We ran HSE06 on r2SCAN geometries on R3m InGaZnO4 with 11.1% of the In atoms replaced by Mn (1.4×10²¹ cm⁻³) (crystal with Ga and Zn in separate layers, periodic array of neutral dopants, at the undoped r2SCAN lattice, no spin-orbit coupling) (remark: not checked against measurements) and found that its share of the conduction band edge on Mn is 0.9 % and its spin splitting of the conduction band edge (minority minus majority) is 0.012 eV.